{"compound": "monoclinic hafnium oxide", "system": "nearest-neighbor S_O–Ba_Hf pair, charge -1, spin 1/2, on the O site with 3 Hf at a mean 2.08 Å, about C1 symmetry, nucleus: O with 4 Hf at 2.14 to 2.29 Å, 2.89 Å from the atom with the most spin", "method": "DFT-HSE06", "remark": "this charge is never the stable one", "¹⁷O HFC principal value A_ii (lowest in magnitude) [MHz]": -3.79, "¹⁷O principal hyperfine coupling constant (middle by magnitude) [MHz]": -3.94, "principal component of A(¹⁷O) with the largest absolute value [MHz]": -9.96, "core spin-polarisation contribution to A_iso(¹⁷O) [MHz]": 1.46}
{"compound": "clean iridium (111) surface", "system": "ordered monolayer of the carboxylic acid C12H24O3 (R-COOH → RCOO* + ½ H2, R = 11-hydroxyundecyl), molecular coverage 5.24 nm⁻², 1 per periodic cell", "method": "r2SCAN+rVV10 on rev-vdW-DF2 geometries", "remark": "not checked against measurements; a thicker slab probably binds a little more strongly", "monolayer formation energy per molecule from the uncoated substrate and the vapor (negative values favorable) [eV]": -1.81}
{"compound": "a bilayer of PtSSe (S-Pt-Se from the bottom) in AbC AbC stacking", "system": "sites lettered from the bottom, anions in capitals", "method": "DFT (LDA)", "remark": "not checked against measurements", "vertical separation between the closest atomic planes of neighboring layers [Å]": 2.264, "potential step (top vacuum minus bottom vacuum) [mV]": 1019.7, "rigid-layer shear mode frequency [cm^-1]": 37.2, "rigid-layer breathing mode frequency [cm^-1]": 37.2}
{"compound": "hydroxylated wurtzite ZnO(0001), with 5.6 bridging OH per nm²", "system": "surface O atom (bonded to 2 H and Zn; donating an H bond to I, donating an H bond to O; 0.6 Å above the adsorbate-free surface's top heavy atom) beside reacted SiH2I2 (split into SiH2 (on O) and 2 × I (on Zn)), coverage 0.92 per nm²", "method": "r2SCAN on r2SCAN+rVV10 geometries", "remark": "the slab has an unscreened polarization field; other products may be lower", "Bader charge on O in the ground state [e]": -1.34, "final-state Bader charge of O, including the core-hole charge [e]": -0.85}
{"compound": "(101) surface of α-cristobalite SiO2 with 4.9 Q³ silanols per nm²", "system": "reaction O-InMe(dmp)* + NH3 → O-In(NH2)(dmp)* + CH4 (co-reactant's ligand exchange; following O-H* + InMe2(dmp) → O-InMe(dmp)* + CH4; the grafted In is bonded to one O of the surface; dmp = 3-dimethylaminopropyl), lateral cell size 1.63 nm²", "method": "RPBE//r2SCAN+rVV10", "remark": "r2SCAN+rVV10 missed its lab check on barriers; a higher saddle may lie on the way", "activation energy E_a measured from the adsorbed state [eV]": 1.32, "TS energy relative to isolated reactants [eV]": 1.00}
{"compound": "beta-gallium oxide", "system": "nearest-neighbor V_Ga–In_Ga pair, charge -1, spin 1, on the Ga site with 4 O at a mean 1.84 Å and the Ga site with 6 O at a mean 2.00 Å, about Cs symmetry", "method": "DD-PBE0 on HSE06 geometries", "summed spin population Σρ(Ga) [electrons]": -0.03, "summed spin population Σρ(In) [electrons]": 0.00, "summed spin population Σρ(O) [electrons]": 2.03}
{"compound": "c-indium oxide", "system": "nearest-neighbor O_i–Mo_In pair, q = +3, 6-fold coordinated In site, host In–O bond lengths 2.13–2.23 Å", "method": "DFT-r2SCAN", "Bader charge on a single O atom at 2.9 Å from the defect centre [e]": -1.20, "Bader charge on a single In atom at 3.1 Å from the defect centre [e]": 1.94, "Bader charge on a single In atom at 3.2 Å from the defect centre [e]": 1.95, "Bader charge on a single In atom at 3.4 Å from the defect centre [e]": 1.94, "Bader charge on a single O atom at 3.5 Å from the defect centre [e]": -1.27, "mean QTAIM charge q(O) of 2 atoms 3.6 Å from the centre of the defect [e]": -1.27}
{"compound": "Cl elimination from adsorbed SiH2Cl2 to adsorbed SiH2Cl on Si-terminated IrSi(011) (lattice axes b < a < c) carrying 5.1 F/nm²", "system": "lateral cell area: 1.57 nm²", "method": "harmonic transition-state theory on optB88-vdW//rev-vdW-DF2", "remark": "the same calculation in rev-vdW-DF2 missed its lab check on clean surfaces' barriers; only an estimate, as no saddle converged", "common logarithm of the rate constant of the back reaction in s⁻¹ per site, at 300 °C and unit coverages": 4.0}
{"compound": "diffusion of the pair of substitutional Sb and a vacancy on Si sites along the (114)[1-10] symmetric tilt grain boundary in C11b MoSi2", "method": "RPBE", "remark": "not checked against measurements", "migration barrier along [1-10] [eV]": 3.24, "migration barrier along [22-1] [eV]": 4.04, "migration barrier along the easiest direction, referenced to bulk [eV]": 2.36, "migration barrier in the easiest direction minus the bulk's, plus the segregation energy [eV]": -0.73}
{"compound": "gaseous Si(NMe2)2(NEtMe)", "system": "name: bis(dimethylamido)(ethylmethylamido)silicon", "method": "binary-encounter-Bethe (BEB) theory on G0W0 levels//ωB97X-D3(BJ)", "remark": "not checked against measurements", "total ionisation cross section σ_ion for 8 eV electrons [Å²]": 0.260, "total ionisation cross section σ_ion for 10 eV electrons [Å²]": 1.25, "total ionisation cross section σ_ion for 12 eV electrons [Å²]": 2.51, "total ionisation cross section σ_ion for 15 eV electrons [Å²]": 5.56, "total ionisation cross section σ_ion for 20 eV electrons [Å²]": 12.7, "total ionisation cross section σ_ion for 30 eV electrons [Å²]": 23.1}
{"compound": "Si(110)–SiO2 interface", "system": "Si atom (bonded to 1 O at 1.65 Å and 3 Si at 2.33 to 2.38 Å; bonded to the added O; 0.8 Å into the Si from the interface) at interstitial O (charge 0; 0.7 Å into the Si from the interface) in a stack", "method": "HSE06 ΔSCF", "remark": "atoms' shifts narrowly missed their lab check; one small model of the interface; the frozen core made Si's shifts 12% too large in test molecules", "Si 2p core-level shift relative to the same atom in the defect-free structure [eV]": 0.75}
{"compound": "monoclinic zirconia", "space_group": "No. 14", "system": "nearest-neighbor Ta_Zr–N_O pair, charge +1, spin 1/2, on the O site with 3 Zr at a mean 2.09 Å, about C1 symmetry, nucleus: Ta with 6 O at 1.93 to 2.20 Å and 1 N at 2.03 Å, part of the defect, 2.03 Å from the atom with the most spin", "method": "DFT-HSE06", "remark": "this charge is never the stable one", "Voronoi atomic spin population ρ [electrons]": -0.015, "net s-electron spin within the atom's projector augmented-wave sphere [electrons]": -0.019, "N_d↑ − N_d↓ in the atom's PAW sphere [electrons]": -0.019, "N_f↑ − N_f↓ in the atom's PAW sphere [electrons]": 0.004}
{"compound": "Ti", "space_group": "P63/mmc", "system": "free-standing 0.23 nm thick (0001) film, 1 atomic layer", "method": "DFT-r2SCAN", "remark": "magnetic here, unlike the bulk, perhaps spuriously", "density of states at the Fermi level [states/(eV atom)]": 1.37}
{"compound": "trigonal Ni2Al3", "space_group": "No. 164", "system": "Y_Al, lowest-energy inequivalent site, rich limits bounded by the elemental phases or spontaneous vacancy formation, competing compounds not considered", "method": "DFT-r2SCAN", "remark": "not checked against measurements", "dissolution energy of Y from bulk Y (Ni-rich) [eV]": 0.78, "dissolution energy of Y from bulk Y (Al-rich) [eV]": 1.84}
{"compound": "wurtzite ZnO:Y with 4.17% cation-site substitution and 2.08% of cation sites vacant for charge compensation", "system": "σ = 0, Zn45Y2O48 SQS (one configuration), homogeneous P reversal, wurtzite → h-BN-like → inverted wurtzite", "method": "DFT-r2SCAN", "remark": "not checked against measurements; includes an atom's hop to another site", "ΔE_sw (switching barrier) [meV per formula unit]": 122.4, "energy difference between the reversed and initial states at fixed dopant positions [meV per formula unit]": 2.8}
{"compound": "hexagonal lanthanum oxide", "space_group": "No. 164", "system": "Co_La, spin-polarized, total moment 4 μB at charge state 0 and 3 μB at charge state -1", "method": "HSE06 + one-dimensional multiphonon theory", "remark": "depends on where the coupling is taken; such values missed their lab check badly, and real capture can be far faster", "direct multiphonon-emission cross section for conduction-band electron capture at room temperature, q = 0 [cm²]": 2.1e-22, "direct multiphonon-emission cross section for conduction-band electron capture at 150 K, q = 0 [cm²]": 1.3e-23, "direct multiphonon-emission cross section for conduction-band electron capture at 450 K, q = 0 [cm²]": 3.7e-21, "direct multiphonon rate coefficient for electron capture at room temperature into the defect with initial charge q = 0 [cm³/s]": 2.4e-15, "activation energy of the electron capture cross-section near 300 K, charge state 0 [eV]": 0.16}
{"compound": "a-GaZnO (Ga:Zn = 2:1)", "system": "O atom (bonded to 2 Ga and 1 Zn at 1.81 to 2.01 Å), pristine structure from quench run 4", "method": "r2SCAN with semicore states", "remark": "such values missed their lab check; a learned potential made the glass", "C_Q (e²qQ/h) of ¹⁷O [MHz]": 5.22}
{"compound": "tetragonal copper dialuminide (CuAl2)", "space_group": "No. 140", "system": "Sc_Al", "method": "DFT-r2SCAN", "atomic magnetic moment of scandium [μ_B]": 0, "shortest scandium-copper distance [Å]": 2.74, "shortest scandium-aluminum distance [Å]": 2.87}
{"compound": "a-GaZnO (Ga:Zn = 1:5)", "system": "O atom (of those within 4 Å) whose 1s level changes most at an O vacancy (charge 0)", "method": "HSE06 ΔSCF on r2SCAN geometries", "remark": "not checked against measurements; a learned potential made the glass; some sites include a lasting rearrangement of the glass", "average O 1s binding energy shift of 28 sites with respect to the O average in the defect-free film [eV]": -0.19, "O 1s binding energy minus its mean over O atoms in the defect-free film, lowest of 28 sites [eV]": -0.90, "O 1s core-level binding energy shift relative to the O average in the defect-free film (maximum over 28 sites) [eV]": 0.59, "site-to-site variation (1σ) in the O 1s core-level shift across 28 sites [eV]": 0.36, "average O 1s binding energy of the 8 sites bonded to 1 Ga and 2 Zn minus the average for O in the defect-free film [eV]": -0.31, "average O 1s binding energy of the 6 sites bonded to 1 Ga and 3 Zn minus the average for O in the defect-free film [eV]": 0.20}
{"compound": "hexagonal titanium silicon carbide (Ti3SiC2)", "space_group": "No. 194", "system": "Ge interstitial migration", "method": "DFT-r2SCAN", "Bader charge of Ge in the lowest-energy configuration [e]": -0.99, "Ge magnetic moment in the lowest-energy configuration [μ_B]": 0, "relaxation volume Ω_rel of the lowest-energy state [Å3]": 10.9, "d_min(Ge-Ti) in the lowest-energy configuration [Å]": 2.69, "d_min(Ge-Si) in the lowest-energy configuration [Å]": 3.00}
{"compound": "a-InZnO (In:Zn = 1:2)", "system": "O atom (bonded to 1 In and 3 Zn; 3.54 Å from the defect) at interstitial H (charge +1; as a hydroxyl; nearest metals Zn at 2.4 Å, Zn at 2.5 Å, Zn at 2.6 Å, Zn at 2.7 Å and In at 2.7 Å)", "method": "DFT-r2SCAN", "remark": "not checked against measurements; a learned potential made the glass; without the cell's charged background, about 0.2 eV higher per unit of positive charge; with the core hole its sign may differ", "O 1s BE shift (initial state only) vs. mean O BE of the defect-free film [eV]": 0.05, "initial-state contribution to the O 1s binding energy shift, referenced to the same atom with no defect present [eV]": 0.00}
{"compound": "aqueous cleavage of the Si-C bond of SiH-CH2 at a corner of the cage Si4(CH2)6, whose other corners bear H (a cluster model of SiC) by water", "system": "3 additional explicit water molecules, pure water, associative mechanism", "method": "PBE0-D3(BJ)/SMD//B3LYP-D4", "remark": "this method missed its lab check; in ωB97M-V/SMD it lies below a neighboring minimum, so is no barrier from that side", "Gibbs free energy of the first transition state (Si-O bond formation and 2 H transfers) relative to the separated reactants at 25 °C [kJ mol⁻¹]": 178.3}
{"compound": "β-Si3N4(0001) with 6.0 NH2/nm² and 6.0 NH/nm²", "system": "band of the symmetric C-H stretch of CH3 bonded to C (6 modes per cell) at the reacting site after the step N-H* + Mo(NtBu)2(NMe2)2 → N-Mo(NtBu)2(NMe2)* + HNMe2, A_cell = 1.5 nm²", "method": "r2SCAN+rVV10", "remark": "such values missed their lab check in r2SCAN+rVV10; the product may have lower forms", "harmonic freq. (intensity-weighted avg.) [cm^-1]": 3010, "anharmonicity-corrected wavenumber (Morse model) [cm^-1]": 2882, "harmonic wavenumber after deuteration (H → D) [cm^-1]": 2161}
{"compound": "reaction of HF with Ge(OH)F2–OSiH3 (model compound for oxidized SiGe) that cleaves the Ge–O linkage in aqueous solution", "system": "3 additional explicit water molecules, 1 M etchant, associative mechanism", "method": "LC-ωPBE-D3(BJ)/SMD//B3LYP-D4", "remark": "this method missed its lab check", "Gibbs free energy of the first transition state (Ge-F bond formation and 2 H transfers) relative to the separated reactants at 25 °C [kJ mol⁻¹]": 26.6, "G_rel of the 1st intermediate (adduct, T = 25 °C, referenced to separated reactants) [kJ mol⁻¹]": -7.0, "Gibbs free energy of TS2 (Ge–O bond formation with H transfer) relative to the separated reactants at 25 °C [kJ mol⁻¹]": 6.6, "Gibbs free energy change from the separated reactants to the second intermediate, an adduct, at 25 °C [kJ mol⁻¹]": -24.5, "Gibbs free energy change at 25 °C from the separated reactants to the third transition state (2 H transfers) [kJ mol⁻¹]": -2.3, "relative free energy ΔG of the adduct INT3 at 25 °C with the separated reactants as reference [kJ mol⁻¹]": -7.2}